[r2SCAN with HSE06 band edges] baddeleyite-type HfO2, Fe interstitial (Fe_i) (remark: a lower state may be missing; less sure for a partly filled d or f shell; the host's gap may be too narrow): (0/-) charge transition level above the VBM = 4.66 eV, (0/-) charge transition level below the CBM = 1.02 eV